Calculated properties

AlIn[Ir(CN)6]2 was studied in the DFT code (rVV10), where its bulk modulus under uniform strain equals 34.2 GPa, its BE of H2O equals 39.7 kJ/mol and its mass per unit volume equals 2.46 g/cc.